Computed values

Sc₂NaS₃ (P-3m1, No. 164); r²SCAN+rVV10; mean atomic volume 19.0 A^3/atom
AgCuSb2Se4 (P-1); r²SCAN; mean atomic volume 26.0 A^3/atom